DFT results

Formula, Symmetry, System, Theory, Remark, Result
Zr5P2Se4, C2/m, "neutral Se vacancy (3-fold site), 33-atom cell, from the pure elements", PET-OMAD-S (machine-learned potential), doubtful: it includes the strain energy of another functional's geometry, formation energy 2.5 eV
Zr3PdAu2Zn3, #189, "H(i)^{0} defect, 27-atom cell, from the pure elements", PBEsol, -, formation energy -0.1 eV
PbCl2F, #139, -, PET-MAD-S 1.6 (machine-learned potential), -, formation energy -1.4 eV per atom
SrCa2Al, P4mm, "(110) surface, 5.4 Å film", PBEsol, -, surface energy 0.6 J/m²
RbLiPbCl6, #149, -, r2SCAN, -, calculated widest gap near the Fermi level 4.595 eV; calculated gap between filled and empty levels 2.102 eV
ZrNb2Si2C5, #156, "Sn(C) defect (next to 4 Nb), 1 in 20", r2SCAN, -, lattice constant a 3.281 Å; lattice constant c 14.36 Å; mean distance from the doped site to its 4 nearest neighbours 2.673 Å; change in volume per atom 2.576 %
MgZnSn, #36, "In(Zn) defect, 1 in 8", r2SCAN+rVV10, doubtful: it includes the strain energy of another functional's geometry, substitution energy 0.5 eV
Ca3MgIn12, #123, -, r2SCAN+SOC, doubtful, density of states within about 0.4 eV of the Fermi level 0.449 states/eV per atom